Calculated properties

compound, symmetry, theory, remark, result
YSc5Rh4, P4/mmm, r2SCAN, -, plasma energy 3.11 eV; root mean square (RMS) electron velocity on the Fermi surface 3.14 ×10⁵ m/s; ρ·λ 17.7 ×10⁻¹⁶ Ω m²; minimum plasma energy ħω_p 2.95 eV; Drude plasma energy (maximum over directions) 3.18 eV; resistivity–mean free path product along the best axis 17.5 ×10⁻¹⁶ Ω m²
Y2Cu2Se, R-3m, r2SCAN, -, unscreened Drude plasma frequency ħω_p 3.81 eV; smallest principal value of unscreened ħω_p 2.75 eV; first (lowest) plasmon energy 2.30 eV; optical transparency window width ΔE above the plasmon 0.00 eV; −ε′/ε″ (633 nm) 1.0; percentage of solar radiation absorbed by an opaque slab 45 %
BaSrPd2, Amm2, r2SCAN, -, electric field gradient V_zz at Ba -2.47 ×10²¹ V/m²; (V_xx − V_yy)/V_zz at the Ba site 0.80; magnitude of the Ba quadrupole coupling constant 14.1 MHz; highest NQR transition frequency for Ba 7.77 MHz; electric field gradient V_zz at Sr -3.24 ×10²¹ V/m²; (V_xx − V_yy)/V_zz at the Sr site 0.16
RbTb2Ag3Te5, Cmcm, r²SCAN+rVV10, 4f levels left out, calculated E_g 1.2 eV